r²SCAN gives Mn4Ga [I4/m] an electronic density of states near the Fermi level (within about 0.2 eV) of 1.258 states/eV per atom.
MGGAC gives Fe4Pd3Ni [I4/mmm] an electronic density of states near the Fermi level (within about 0.2 eV) of 0.586 states/eV per atom, a near-EF spin polarization of -55.89 % and a largest single-site spin moment (m_max) of 3.143 Bohr magnetons.
PBEsol gives Ni7Ag [Fmm2] an electronic density of states near the Fermi level (within about 0.2 eV) of 1.781 states/eV per atom, a near-EF spin polarization of -80.51 % and a largest single-site spin moment (m_max) of 0.604 Bohr magnetons.
r²SCAN predicts that NbPd5Si [P4/mmm] has an electronic density of states near the Fermi level (within about 0.2 eV) of 0.765 states/eV per atom, a G_Hill of 59.69 GPa, a Young's modulus (Voigt–Reuss–Hill average) of 162.6 GPa, an elastic modulus C11 of 257.5 GPa, an elastic modulus C12 of 182.3 GPa and an elastic modulus C13 of 152.2 GPa.
PBEsol predicts that CdMnOS [P4/nmm] (remark: not the ground state) has an electronic density of states near the Fermi level (within about 0.2 eV) of 0.307 states/eV per atom, a near-EF spin polarization of 25.05 % and a largest single-site spin moment (m_max) of 3.928 Bohr magnetons.
HSE06 predicts that Co2Pd2Pt3 [Imm2] has an electronic density of states near the Fermi level (within about 0.2 eV) of 0.445 states/eV per atom, a near-EF spin polarization of -44.94 % and a largest single-site spin moment (m_max) of 2.450 Bohr magnetons.
LDA gives TiSe3 [Cmcm] (on the lattice of TiS3) an electronic density of states near the Fermi level (within about 0.2 eV) of 0.279 states/eV per atom.
r²SCAN predicts that FeCo2Ni [I-4m2] (under biaxial strain of +1.6% in the (001) plane, other dimensions fixed) has an electronic density of states near the Fermi level (within about 0.2 eV) of 0.733 states/eV per atom, a Fermi velocity averaged over the Fermi surface of 3.878 10⁵ m/s, a near-EF spin polarization of -63.29 %, a largest single-site spin moment (m_max) of 2.997 Bohr magnetons, an orbital moment of the most magnetic element of 0.055 Bohr magnetons and a strain energy Es of 6.989 meV atom⁻¹.
r²SCAN gives Ti2SiGe [Pmmm] ([001], [100] shear strain component = +1.5%) an electronic density of states near the Fermi level (within about 0.2 eV) of 0.524 states/eV per atom, a Fermi velocity averaged over the Fermi surface of 3.888 10⁵ m/s, a strain energy Es of 0.639 meV atom⁻¹ and a shearing stress (τ) of 0.890 GPa.
WC predicts that ZrHfPd2Si4 [Pm] has an electronic density of states near the Fermi level (within about 0.2 eV) of 0.372 states/eV per atom.
LDA predicts that Pt2TaS6 [C2/m] has an electronic density of states near the Fermi level (within about 0.2 eV) of 0.555 states/eV per atom.
vdW-DF3-opt2 predicts that Ni3AgCu2Au2 [R3m] has an electronic density of states near the Fermi level (within about 0.2 eV) of 0.844 states/eV per atom.